Simulation summary

Calculations on Pd2Cu3Ga8(010) surface (No. 65) (12.3 Å film) with GGA-PBEsol (remark: doubtful) yield a work function of 4.49 eV.
With GGA-PBEsol, we obtain for a thin (101)-oriented layer of AuCu8 (about 10 Å thick ({311} on the underlying cubic axes), with Pd for the outermost Cu) a work function of 4.83 eV.
With GGA-PBEsol, we obtain for Mo4Cr5(110) surface (No. 139) (6.3 Å film) a work function of 4.83 eV.
Calculations on the (110) surface of Fe2CoPtB2 (Fmm2) (5.5 Å film) with r2SCAN meta-GGA yield a work function of 4.42 eV.
Calculations on the (100) surface of Fe2Pd8Sb (C2/m) (20.0 Å film) with GGA-PBEsol yield a work function of 4.51 eV.
With HSEsol, we obtain for TiCu8(100) surface (No. 139) (7.7 Å film) a work function of 4.62 eV.
With r²SCAN-L, we obtain for a thin (100)-oriented layer of SrScHfPt2 (about 9 Å thick) a work function of 3.44 eV.
Calculations on Mn2Te3(10-11) surface (No. 193) (8.1 Å film) with r2SCAN meta-GGA yield a work function of 4.62 eV.
With DFT-LDA, we obtain for a two-dimensional crystal of Nb2TiSe6 (No. 12) (1 layer) a work function of 5.27 eV.
With EV93, we obtain for the (10-11) surface of Pd7Ag2 (P-31m) (10.6 Å film) a work function of 4.14 eV.
Calculations on La3IrPt(001) surface (No. 12) (9.4 Å film) with GGA-PBEsol yield a work function of 2.65 eV.
Calculations on the (110) surface of LaYRuCu (F-43m) (4.9 Å film) with r²SCAN+SOC yield a work function of 2.69 eV.
With mBEEF, we obtain for RhPt3(11-20) surface (No. 166) (8.2 Å film) a work function of 5.36 eV.
Calculations on the (001) surface of La3Ru2Cu4 (C2/m) (8.0 Å film) with HSE06 hybrid DFT yield a work function of 3.26 eV.
Calculations on the (110) surface of Co5Ga4Al (P4/mmm) (8.0 Å film) with r2SCAN meta-GGA yield a work function of 4.93 eV.
Calculations on WB4(10-10) surface (No. 194) (10.2 Å film) with HSE06 hybrid DFT yield a work function of 5.46 eV.
With r²SCAN+SOC, we obtain for Pt2AgGa2(100) surface (No. 127) (3.7 Å film) (remark: doubtful) a work function of 4.85 eV.
Calculations on La3V2N6(101) surface (No. 139) (3.8 Å film) with GGA-PBEsol yield a work function of 2.60 eV.
With r²SCAN+D3(BJ)-ATM, we obtain for Ag5Te2Se(010) surface (No. 15) (13.4 Å film) a work function of 5.31 eV.
Calculations on La2PdIn2(010) surface (No. 12) (6.0 Å film) with r2SCAN meta-GGA yield a work function of 3.07 eV.
Calculations on KLaNb2O6(100) surface (No. 121) (5.6 Å film) with r2SCAN meta-GGA yield a work function of 2.86 eV.
Calculations on the (010) surface of LiSbS (P21/m) (15.2 Å film) with N12 yield a work function of 3.90 eV.
Calculations on a thin (110)-oriented layer of Fe4Ge (about 9 Å thick, with Os for the outermost Fe) with HSEsol (remark: doubtful) yield a work function of 4.94 eV.
Calculations on the (010) surface of HfTaNiSi2 (C2/m) (7.6 Å film) with r²SCAN+rVV10 yield a work function of 4.53 eV.